RbCdBiBrCl5 (P1) | DFT-PBEsol | energy of mixing from RbCdBiBr6 and RbCdBiCl6 in the P312 structure -0.169 meV/atom